First-principles data

formula & space group & case & functional & calculated bandgap [eV] \\
\hline
WMo₃Te₈ & Pmm2, No. 25 & biaxially strained by +1.6% in the (010) plane & TASK & 0.86 \\